Computed values

fluorinated MgO(111), with 13.1 bridging F per nm², recoil ejection of O from the surface, O knocked outward at 0° to the surface normal, starting 2.18 Å below the highest atom, 6 O-Mg bonds to the substrate, 0.91 nm² supercell at 0 K by r2SCAN meta-GGA (remark: on a coarse k-mesh that may miss the band edges) -> calculated band gap E_g of the slab prior to recoil 6.27 eV
a-InGaO (In:Ga = 1:1), O atom (bonded to 2 In and 1 Ga; 3.60 Å from the defect) at an O vacancy (charge 0; the missing O was bonded to 3 In and 1 Ga; nearest metals In at 1.7 Å, Ga at 1.8 Å, In at 2.2 Å, In at 2.6 Å and Ga at 3.0 Å) by r2SCAN meta-GGA (remark: not checked against measurements; a learned potential made the glass; with the core hole its sign may differ) -> initial-state ΔBE(O 1s) vs. the O mean in the defect-free film -0.42 eV, O 1s BE shift (initial state only, same atom, defective minus pristine) -0.18 eV
aluminium nitride, (Si_Al–Ca_Al) defect complex, charge +1, spin 1/2, about C1 symmetry, nucleus: N with 4 Al at 1.86 to 1.91 Å, 2.79 Å from the atom with the most spin by r²SCAN on HSE06 geometries (remark: in a test radical the isotropic part was over 25% off the all-electron value) -> isotropic part of the nitrogen-14 hyperfine tensor 4.87 MHz, ¹⁴N anisotropic hyperfine constant b (A∥ = a + 2b) 3.87 MHz
4H-SiC in P63mc, K on C's site, 4H polytype, hexagonal (h) C site, charge +1, 2 unpaired electrons by DFT (PBEsol) (remark: from a small supercell, whose images affect the defect strongly; sensitive to a small gap between the defect's levels) -> stretching force constant between potassium and each of its 4 nearest silicon atoms 5.1 eV/Å²
La on Al's site near the interface of amorphous Al2O3 on amorphous InGaZnO4, 1.1 Å into the amorphous Al2O3 from interface 1 by TASK (remark: one site in one model; shallow levels aren't counted; includes a wider rearrangement of the stack) -> stable defect charge from VBM to CBM of amorphous InGaZnO4 0.00 e
Si0.5Ge0.5(100)-(2×1), with one H on each dimer atom, etch step (*Si)2(*SiH)GeF + HF(g) → (*Si)2GeF2 + *SiH2 (HF breaking the Ge-Si dimer bond), initial bond lengths at one Ge site: Ge–F 1.76 Å, Ge–Si 2.40, 2.41, 2.45 Å, cell area 1.22 nm² by HSE06-D3(BJ)//r²SCAN+rVV10 (remark: not checked against measurements; one random arrangement of the alloy) -> energy of adsorption before the reaction step (negative if bound) -0.49 eV
gas-phase dissociation Ga(NH2)(NHtBu)2⁺ → Ga(NHtBu)2⁺ + NH2 by ωB97M-V//ωB97X-D3(BJ) (remark: not checked against measurements) -> E_diss at 0 K 1.97 eV
phosphosilicate glass with one P to eight Si (modelled as Si32P4O74), reaction P=O + H2 → P(H)-OH of one molecule with one P=O bond, at one 1.45 Å bond picked as typical, with the attacked P bonded to O at 1.45, O at 1.57, O at 1.58 and O at 1.58 Å, and the double bond's O to 1 P by rev-vdW-DF2 on r²SCAN+rVV10 geometries (remark: the same calculation in r2SCAN+rVV10 missed its lab check on reaction energies; the glass is a bond-switching model) -> ΔE_rxn (vs. free molecule + empty glass, negative = favourable) 0.55 eV
β-gallia in C2/m, #12, point defect Be_Ga, Ga tetrahedral site, q = +1 by r2SCAN meta-GGA -> Be off-centering distance d_off 0.38 Å
a-InGaO (In:Ga = 2:1), In atom (with a share of the trapped electrons; neighbours O at 2.09, 2.11 and 2.25 Å; nearest metal In at 2.89 Å; 1.64 Å from the defect) at an O vacancy (charge 0; the missing O was bonded to 3 In; nearest metals In at 1.6 Å, In at 1.9 Å, In at 2.3 Å, In at 3.3 Å and In at 3.5 Å) by r2SCAN meta-GGA (remark: such values missed their lab check, which had only other elements; a learned potential made the glass; the sign means little, as η is near 1) -> ¹¹⁵In nuclear quadrupole coupling constant (C_Q) -176 MHz, asymmetry η_Q of the quadrupole coupling tensor 0.93
single C atom on free-standing 1H-WS2 (monolayer), two S vacancies, one per face, at the shortest possible distance, at the saddle point for passage through the sheet by r²SCAN+rVV10 (remark: bonds of the sheet break open) -> vertical distance from the central plane of the sheet 0.00 Å, Bader charge q on the C atom -1.38 e, PAW-sphere magnetic moment of C 0.00 μB, nearest-neighbor distance from guest C to sheet W 1.94 Å, largest sheet-atom displacement 0.30 Å, membrane deformation energy 1.63 eV
solid Al2Co(acac)4(OiPr)4, molecular crystal, space group C2/c, Z = 2 in the primitive cell by rev-vdW-DF2 -> Al-O bond length (avg.) 1.899 Å, Co-O bond length (avg.) 1.952 Å, shortest nonbonded H...H distance between molecules 2.12 Å, shortest nonbonded C...C distance between molecules 3.36 Å, shortest intermolecular carbon–hydrogen contact distance 2.80 Å
Y-doped polar orthorhombic HfO2 (Pca2₁) with Y on 12.5% of cation sites and charge-compensating vacancies on 3.12% of O sites, uniform switching through the tetragonal structure, (001) film, ε_biax = 0%, one quasirandom Hf28Y4O62 cell by r2SCAN meta-GGA (remark: not checked against measurements; the tetragonal structure is distorted) -> energy barrier for polarization reversal 42.9 meV per formula unit, energy of the switched state relative to the initial state, with the dopant sites unchanged 37.2 meV per formula unit, P_s = ΔP/2 along the c axis 36.8 μC cm⁻²
hydroxylated m-HfO2(001) with 7.6 bridging OH per nm², reaction O-H* + O-Ti(OiPr)3* → (O)2Ti(OiPr)2* + iPrOH (later ligand exchange; following O-H* + Ti(OiPr)4 → O-Ti(OiPr)3* + iPrOH; the grafted Ti is bonded to two O and one OH of the surface), 1.06 nm² surface cell by r²SCAN+rVV10 -> vacuum-aligned highest occupied eigenvalue of the initial slab -6.17 eV, E_LUMO − E_vac of the slab before reaction -2.14 eV, position of the slab's highest filled level on the vacuum scale following the reaction and release of any volatile product -6.15 eV, energy of the slab's lowest unoccupied state relative to the vacuum level after reaction and removal of any gas-phase product -2.48 eV
hafnium zirconate in Pc, #7, (F_O–Al_Hf) defect complex, polar orthorhombic phase, Hf and Zr in alternate (001) planes, charge -1, spin 1/2, on the O site with 2 Hf and 1 Zr at a mean 2.11 Å, about C1 symmetry, nucleus: Zr with 6 O at 2.05 to 2.25 Å and 1 F at 2.56 Å, with the most spin by r²SCAN on HSE06 geometries (remark: hardly checked against measurements for such a metal; the orbital term is left out, and may be large; the isotropic part lacks core polarization; in a test radical the isotropic part was over 25% off the all-electron value) -> ⁹¹Zr dipolar hyperfine term T (A∥ = a_iso + 2T) -13.7 MHz
the gas-phase ligand exchange RhF6 + Al(C2H5)3 → Rh(C2H5)F5 + Al(C2H5)2F by ωB97M-V//ωB97X-D3(BJ) (remark: not checked against measurements; a species has a lower, rearranged form; a species is a high-lying quartet, not what would really form) -> reaction enthalpy ΔH_r (298 K) -352.2 kJ/mol, ΔG_r at 1 bar and 100 °C -369.6 kJ/mol, ΔG_r at 1 bar and 200 °C -374.3 kJ/mol, ΔG_r at 1 bar and 300 °C -379.2 kJ/mol, ΔG_r at 1 bar and 400 °C -384.1 kJ/mol